Simulation summary

* amorphous Al₂O₃ with 7.2×10¹⁴ OH/cm², reaction O-[C3H9Si]* + Ru(EtCp)2 → O-Ru(EtCp)* + [C3H9Si]EtCp (Ru(EtCp)2 = bis(ethylcyclopentadienyl)ruthenium) at a full inhibitor layer of (dimethylamino)trimethylsilane (bound by SiMe3(NMe2) + H* → SiC3H9* + C2H7N; 2.7 per nm²), cell footprint 1.11 nm², gas pressure set to 10 Pa: transition-state theory on r2SCAN+rVV10 (remark: not checked against measurements; a higher saddle may lie on the way; from a constrained structure, not a true saddle; one patch of a glass that a learned potential made; the slab has a lower form; with estimated vibrations) log10 of the prefactor of the reaction from the adsorbed state in s⁻¹ (250 °C) 11.9, log10 of the rate constant of the reaction from the adsorbed state in s⁻¹ (250 °C) -28.4
* gas-phase reaction TiCl3(NHMe) → TiCl3 + NHMe: r2SCAN-D4//PBE0-D3(BJ) (remark: not checked against measurements) bond dissociation enthalpy at 298 K 323.9 kJ/mol